Simulation summary

Task: estimate the HISS result for As on Ga's site with added H near the interface of Al2O3 on cation-terminated In0.5Ga0.5As(001) (0.6 Å below interface 1 on the In0.5Ga0.5As side, top Al2O3/cation-terminated In0.5Ga0.5As(001) interface) (remark: one site in one model; the passivant doesn't stay bonded at the defect; includes a wider rearrangement of the stack; the same calculation in HSE06 missed its lab check).
Answer: transition level above valence band of In0.5Ga0.5As (+3/+1) 0.02 eV